Calculated properties

Ni21U2B6 (space group Fm-3m) was studied in r²SCAN, where its lowest plasmon energy equals 16.69 eV.

Within r²SCAN, MgScY2N (space group P4/mmm) is found to have a lowest plasmon energy of 7.47 eV.

TbPt2Si2 (space group I4/mmm) was studied in r²SCAN, where its lowest plasmon energy equals 15.34 eV.

Ti3ZnN2 (space group P63/mmc) was studied in r²SCAN, where its lowest plasmon energy equals 14.16 eV and its spectral width of the hyperbolic regime equals 0.00 eV.

Within r²SCAN, Pt6Mg2B (space group P4/mmm) is found to have a lowest plasmon energy of 22.03 eV.

AlGa3Co4 (space group P4/mmm) was studied in r²SCAN, where its lowest plasmon energy equals 18.76 eV and its spectral width of the hyperbolic regime equals 0.00 eV.

NiWP (space group P-62m) was studied in r²SCAN, where its lowest plasmon energy equals 23.52 eV and its spectral width of the hyperbolic regime equals 0.00 eV.

CuIrY2 (space group P21/m) was studied in r²SCAN, where its lowest plasmon energy equals 12.66 eV and its spectral width of the hyperbolic regime equals 0.00 eV.

spinel Cr2CuS4 was studied in r²SCAN, where its lowest plasmon energy equals 20.86 eV.

Within r²SCAN, Zr2PdH2 (space group I4/mmm) is found to have a lowest plasmon energy of 15.37 eV.

Within r²SCAN, Cr3Si-type Mo3Si is found to have a lowest plasmon energy of 22.02 eV.

Within r²SCAN, Sn2NbTa5 (space group P-4m2) is found to have a lowest plasmon energy of 18.71 eV and a spectral width of the hyperbolic regime of 0.00 eV.

Ni16Mn6Si7 G-phase was studied in r²SCAN, where its lowest plasmon energy equals 19.03 eV.

Within r²SCAN, IrFe3Zr2 (space group R-3m) is found to have a lowest plasmon energy of 17.24 eV and a spectral width of the hyperbolic regime of 0.00 eV.

CePt4P2 (space group Pnma) was studied in r²SCAN, where its lowest plasmon energy equals 15.87 eV and its spectral width of the hyperbolic regime equals 0.07 eV.

Within r²SCAN, RhBaAsF (space group P4/nmm) is found to have a lowest plasmon energy of 21.84 eV and a spectral width of the hyperbolic regime of 0.40 eV.

Within r²SCAN, Sn6Ag3Li17 (space group P31m) is found to have a lowest plasmon energy of 11.23 eV and a spectral width of the hyperbolic regime of 0.23 eV.

AlZn2Rh4Mg (space group P4/mmm) was studied in r²SCAN, where its lowest plasmon energy equals 17.03 eV.

PrB2C2 (space group P4/mbm) was studied in r²SCAN, where its lowest plasmon energy equals 1.51 eV and its width of the transparency window above the plasmon equals 0.00 eV.

W4ZrHf (space group F-43m) was studied in r²SCAN, where its lowest plasmon energy equals 12.14 eV.

Within r2SCAN+rVV10, Sb5Se5S2 (space group C2/m) is found to have a lowest plasmon energy of 16.97 eV and a spectral width of the hyperbolic regime of 0.41 eV.

Within r²SCAN, Sn4Hf5 (space group P63/mcm) is found to have a lowest plasmon energy of 16.52 eV and a spectral width of the hyperbolic regime of 0.00 eV.

Within r²SCAN, Zn3Ni20B6 (space group Fm-3m) is found to have a lowest plasmon energy of 16.92 eV.

Pd14Ag2Te9 (space group I4/m) was studied in r²SCAN, where its lowest plasmon energy equals 16.09 eV and its spectral width of the hyperbolic regime equals 0.00 eV.

Pd3Ti2 (space group Cmcm) was studied in r²SCAN, where its lowest plasmon energy equals 10.80 eV and its spectral width of the hyperbolic regime equals 0.00 eV.

SnIn7 (space group Fm-3m) was studied in r²SCAN, where its lowest plasmon energy equals 11.32 eV.

Within r²SCAN, Ba3Rh4Ge16 (space group I4/mmm) is found to have a lowest plasmon energy of 13.32 eV and a spectral width of the hyperbolic regime of 0.00 eV.